Calculated properties

When the (3 -1 1) surface of Ir (Fm-3m) (unreconstructed, vicinal to (100)) is calculated with r2SCAN+rVV10 on rescaled PBEsol geometries (remark: not checked against measurements), the E$_{surf}$ is 3.52 J/m2.